Computed values

[PBEsol+DMFT] PbTi2Zr2P (I4mm, No. 107): largest lasting moment of a d shell in the paramagnet = 0.282 μB, largest instantaneous moment of a d shell = 1.668 μB, mass enhancement of the quasiparticles = 1.232
[PBEsol+DMFT] Co3Si2 (R-3m, No. 166): largest lasting moment of a d shell in the paramagnet = 0.233 μB, largest instantaneous moment of a d shell = 1.387 μB, mass enhancement of the quasiparticles = 1.488
[PBEsol+DMFT] Ta2NbC2 (R-3m, No. 166): largest lasting moment of a d shell in the paramagnet = 0.000 μB, largest instantaneous moment of a d shell = 1.661 μB, mass enhancement of the quasiparticles = 1.013
[PBEsol+DMFT] MgNi3Ag2 (P-3m1), on the lattice of MgPd3Ag2: largest lasting moment of a d shell in the paramagnet = 0.417 μB, largest instantaneous moment of a d shell = 0.990 μB, mass enhancement of the quasiparticles = 2.552
[PBEsol+DMFT] InPt2Ti (P4/mmm, No. 123), lattice parameters set to ScPt2In values: largest lasting moment of a d shell in the paramagnet = 0.200 μB, largest instantaneous moment of a d shell = 1.565 μB, mass enhancement of the quasiparticles = 1.143
[PBEsol+DMFT] Pb2Fe (Fmmm, No. 69): largest lasting moment of a d shell in the paramagnet = 2.057 μB, largest instantaneous moment of a d shell = 2.450 μB
[PBEsol+DMFT] ScHfTi2N4 (P2/m): largest lasting moment of a d shell in the paramagnet = 0.105 μB, largest instantaneous moment of a d shell = 1.427 μB, mass enhancement of the quasiparticles = 1.162
[PBEsol+DMFT] Ni5Co (Cmmm, No. 65): largest lasting moment of a d shell in the paramagnet = 1.369 μB, largest instantaneous moment of a d shell = 1.782 μB, mass enhancement of the quasiparticles = 2.675
[PBEsol+DMFT] antiperovskite SnMn3N: largest lasting moment of a d shell in the paramagnet = 3.137 μB, largest instantaneous moment of a d shell = 3.397 μB
[PBEsol+DMFT] ScNi (Pm-3m, No. 221): largest lasting moment of a d shell in the paramagnet = 0.073 μB, largest instantaneous moment of a d shell = 1.007 μB, mass enhancement of the quasiparticles = 1.160
[PBEsol+DMFT] CoMnSi4 (P4/mmm, No. 123): largest lasting moment of a d shell in the paramagnet = 0.331 μB, largest instantaneous moment of a d shell = 1.776 μB, mass enhancement of the quasiparticles = 1.368
[PBEsol+DMFT] Pt3Ni2Au (P4/mmm), at 2.5 GPa: largest lasting moment of a d shell in the paramagnet = 0.353 μB, largest instantaneous moment of a d shell = 1.060 μB, mass enhancement of the quasiparticles = 1.528